{"formula": "TlBi2In3S9", "sg": "P21/m", "xc": "HSE06+D3", "E_form [eV per atom]": -0.54}